{"formula": "(112̄0)-oriented BaSrPtGe surface", "sg": "R3m", "case": "4.4 Å slab", "xc": "HSE12s", "remark": "doubtful", "density of states within about 0.2 eV of the Fermi level [states/eV per atom]": 0.831}
{"formula": "RhPt", "case": "thin (101̄1)-oriented layer, t_film ≈ 9 Å, surface ∥ parent {533}_cubic", "xc": "DFT-HSE06", "density of states within about 0.2 eV of the Fermi level [states/eV per atom]": 1.000}
{"formula": "MgIr₂Sn₂", "case": "thin (101̄0)-oriented layer, thickness ≈ 12 Å, indices referred to the ordered cell", "xc": "DFT-r2SCAN", "density of states within about 0.2 eV of the Fermi level [states/eV per atom]": 0.441}
{"formula": "(0 0 1)-oriented MgScPt surface", "sg": "Pnma", "case": "4.1 Å slab", "xc": "v2-sregTM", "remark": "doubtful", "density of states within about 0.2 eV of the Fermi level [states/eV per atom]": 0.556}
{"formula": "(1 0 0)-oriented Hf₄AlP surface", "sg": "I422", "case": "16.3 Å slab", "xc": "r2SCAN+SOC", "density of states within about 0.2 eV of the Fermi level [states/eV per atom]": 0.469}
{"formula": "(1 1 0)-oriented LuZn₂ surface", "sg": "Imma", "case": "3.7 Å slab", "xc": "DFT-HSE06", "remark": "doubtful", "density of states within about 0.2 eV of the Fermi level [states/eV per atom]": 0.710}
{"formula": "MgOsO₄", "case": "thin (010)-oriented layer, ~13 Å thick ({110} of the parent tetragonal lattice), outermost O replaced by Se", "xc": "DFT-r2SCAN", "density of states within about 0.2 eV of the Fermi level [states/eV per atom]": 0.231, "spin polarisation near the Fermi level [%]": 50.22}
{"formula": "(101̄0)-oriented Ta₂MoN₃ surface", "sg": "P6̄2m", "case": "13.4 Å slab", "xc": "r2SCAN+SOC", "density of states within about 0.2 eV of the Fermi level [states/eV per atom]": 0.469}